DFT results

α-molybdenum diboride, Pd-on-Mo substitution (Pd_Mo), 12.5% Pd-doped; DFT (r2SCAN); density of states within about 0.4 eV of the Fermi energy 0.400 states/eV per atom
HgPbSnO₂Cl₂ (Cm); MS1 (remark: doubtful); directional harmonic mean hole mass ⟨1/m_h*⟩⁻¹ 1.650 mₑ